According to DFT-r2SCAN, a Ga atom (bonded to 4 O at 1.82 to 1.88 Å) (the 2nd highest in coupling of 4 such) in amorphous Ga-Zn-O with Ga:Zn = 2:1 (melt-quench model no. 3, without defects) (remark: such values missed their lab check; a learned potential made the glass; the sign means little, as η is near 1) has a ⁷¹Ga quadrupolar coupling constant C_Q of -13.0 MHz and a ηQ of 0.90.
According to LAK on r2SCAN geometries, an In atom (with a share of the trapped electrons; neighbours O at 2.09, 2.16 and 2.17 Å; nearest metal In at 2.82 Å; 1.73 Å from the defect) at an O vacancy holding one H (charge -1; as H on metal; the missing O was bonded to 2 In and 2 Zn; nearest metals In at 1.7 Å, In at 2.1 Å, Zn at 2.3 Å, Zn at 2.3 Å and In at 3.2 Å) in amorphous indium gallium zinc oxide with an atomic ratio of In:Ga:Zn = 4:2:3 (remark: such values missed their lab check, which had only other elements; a learned potential made the glass; metals trap two of the electrons, and in HSE06 such forms are almost never as stable as charge +1) has a quadrupole coupling constant C_Q of ¹¹⁵In of -236 MHz and a ηQ of 0.32.
At the PBE0-D3(BJ)/SMD//B3LYP-D4 with no outer waters level, the aqueous conversion of [Co(C2H3N3)2(H2O)4]³⁺ (octahedral, singlet, ligand bound by 2 ring N, protonated at ring N ×2) to [Co(C2H3N3)(C2H4N3)(OH)(H2O)3]³⁺ (octahedral, quintet, ligand bound by 2 ring N, protonated at ring N ×3) (balanced by liquid water; ligand, in any protonation state: 1,2,4-triazole) (remark: not checked against measurements) shows a standard Gibbs energy difference (products − reactants) at 25 °C of 32.0 kJ mol⁻¹.
According to PBEsol ΔSCF on r2SCAN+rVV10 geometries, a surface Mo atom (bonded to H and 10 Mo; level with the adsorbate-free surface's top heavy atom; one of 2 alike) beside reacted NiCp2 (split into C10H9Ni (on Mo) and H (on Mo)) on bare Mo(110) (coverage 0.89 per nm²) (remark: its lab check passed, but had no case like this; other products may be lower) has a Mo 3d5/2 binding energy (referenced to the Fermi level, calibrated to one measured line) of 227.68 eV and a binding energy offset of the molybdenum 3d5/2 photoemission peak from the substrate's own peak of -0.21 eV.
At the DD-r2SCAN level, F on O's site in wurtzite BeO (space group P63mc) (net spin 0 μB at charge -1 and 1 μB at charge -2) (remark: one charge is never the lowest (negative U); such values missed their lab check) shows a PL FWHM (0 K, hole capture, initial charge -2) of 0.87 eV.
At the DFT-HSE06 level, a Ga–Ga defect pair (Ga_{Si}–Ga_{Si}) in zinc blende Si0.5Ge0.5 (an ordered alloy, charge -1, spin 1/2, about C2v symmetry, nucleus: Si with 4 Ge at 2.40 Å, 9.92 Å from the atom with the most spin, mean of 2 alike) (remark: the cell is far too small for this state) shows a spin density integrated over the atom's Voronoi cell of 0.012 electrons, an integrated p spin density inside the atomic PAW sphere of 0.005 electrons and a d contribution to the site's PAW-sphere spin magnetisation of 0.001 electrons.
According to DFT-r2SCAN, an O atom (bonded to 3 In and 1 Zn; 2.51 Å from the defect) at interstitial H (charge -1; as H on metal; nearest metals In at 1.9 Å, In at 2.0 Å, Zn at 2.7 Å, Ga at 2.9 Å and In at 3.4 Å) in amorphous In-Ga-Zn oxide (In:Ga:Zn = 3:1:1) (remark: such values missed their lab check; a learned potential made the glass; usually not the lowest form at this charge) has a ¹⁷O C_Q of 1.02 MHz and a ηQ of 0.47.
At the DD-r2SCAN level, Si on Al's site next to a vacancy of Al in wurtzite AlN (space group P63mc) (net spin 3 μB at charge +1 and 2 μB at charge 0) (remark: the spin is unsure; from an extrapolated curve; such barriers missed their lab check, and real ones can be far lower) shows a classical barrier to hole trapping by the defect in charge state 0, from configuration-coordinate curves of 0.48 eV.